| formula | symmetry | case | theory | energy of formation [eV] |
|---|---|---|---|---|
| Na2ZnO2 | No. 14 | neutral interstitial oxygen, relative to the pure elements, supercell of 40 atoms | SevenNet-l3i5 (machine-learned potential) | 0.4 |